r2SCAN+D3(BJ)-ATM+SOC gives Y2ZrPd9 (P4/mmm) a density of states within about 0.4 eV of the Fermi level of 0.337 states/eV per atom.

DFT (PBEsol) predicts that Cd5HgTe6 (100) (C2, No. 5) (6.9-Å-thick slab) has an electron affinity of 3.8 eV.

DFT (PBEsol) predicts that a C substitutional on N (CN) in N2Sc3 (R-3m, No. 166) (1-in-14 replacement) has a density of states within about 0.4 eV of the Fermi level of 0.569 states/eV per atom.

HSE12 predicts that Hf substituting for W in D019 WCo3 (P63/mmc) (1 in 6) has a density of states within about 0.4 eV of the Fermi level of 0.335 states/eV per atom and a spin polarisation near the Fermi level of 28.32 %.